Ag3As (space group Imm2) | r2SCAN+rVV10 | calculated band gap 0.0 eV
LaCeAl2O6 (space group I-42m) | r²SCAN | volume 11 Å³/atom
Y8Si (space group P-1) | r²SCAN (remark: the magnetic order is undecided) | magnetic moment 0.3 μB/atom
Ag2RuCO2F6 (1 -1 2) (space group P-1) | r²SCAN | surface energy 0.1 J/m2
CaYNTe (space group R3m) | r2SCAN+rVV10 | magnetic moment 0.0 μB/atom
Ti6MnSb (space group Pm-3) | PBEsol | volume 16 Å³/atom
Sr27Se20S6 (space group R-3m) | r2SCANh | calculated band gap 0.9 eV
Sr6Ge (space group P-31m) | r²SCAN | volume 52 Å³/atom
ordered Rb4CI1.5Br1.5 (space group R-3m) | HSE06 | calculated least direct gap 3.57 eV
ordered Mn2Ga0.5Al2.5 (space group C2/m) | r²SCAN | shear modulus 68 GPa | Young's modulus 165 GPa
Mn2AlSn3Si3 (space group Cmcm), double counting: fixed, bands: pbesol, kelvin: 600 | PBEsol+DMFT at 600 K with a fixed double counting, paramagnetic | paramagnet's gap by DMFT 0.0 eV | mass enhancement by DMFT 1.15 | electronic heat capacity coefficient γ by DMFT, per formula unit 10.5 mJ/(mol K²) | lasting local moment by DMFT 0.16 μB | largest instantaneous local moment along one axis by DMFT 1.75 μB
BeInAl2SiN5 (1 0 -1) (space group P21) | r²SCAN | ionization potential 5.3 eV
AlNbIrTe5 (space group P21/m) | r2SCAN+rVV10 | volume 28 Å³/atom
La5Rh3Se2 (01-18) (space group R-3m) | r²SCAN | surface energy 0.8 J/m2
ReSeS (space group F-43m) | r2SCAN+rVV10 | volume 19 Å³/atom
HoMnPS (space group P3m1) | r2SCAN+rVV10 | volume 22 Å³/atom
SrCu2O3 (space group I41/amd) | r²SCAN | formation energy -1.5 eV/atom
CuNi2O4 (space group C2/c) | r2SCAN+U | largest atomic moment 1.65 μB | magnetisation 0.00 T | lead of parallel spins over the best other order -98 meV per magnetic atom
BaIn2RuO6 (space group R3) | r²SCAN (remark: the magnetic order is undecided) | largest atomic moment 1.20 μB | magnetisation 0.04 T | size of the spin polarisation at Fermi level 26 % | lead of parallel spins over the best other order -15 meV per magnetic atom
Lu6CdSnO12 (space group R3) | HSE06 | volume 13 Å³/atom
Ni9Te2S4 (space group P321) | r²SCAN | shear modulus 52 GPa | Young's modulus 136 GPa
CuCd2AlSe4 (space group I-42m) | r²SCAN | density 5.24 g/cm³ | energy above competing phases 15 meV/atom | cohesive energy 3.21 eV/atom
perovskite MgGeO3 (space group Pnma) | DD-RSH-CAM with spin-orbit coupling | calculated excess of the least direct gap over the band gap by DD-RSH-CAM 0.00 eV
Ba2GeO3 (space group Pm) | r²SCAN | volume 20 Å³/atom